Simulation summary

aniline adsorbed on α-quartz SiO2(0001) with 9.7 geminal silanols per nm², adsorbed as the whole molecule, 0.70 per square nanometre by r²SCAN+rVV10 → shortest hydrogen bond (O-H···N, from the surface's H to the acceptor) 1.62 Å, largest change in C-N bond length on adsorption 0.030 Å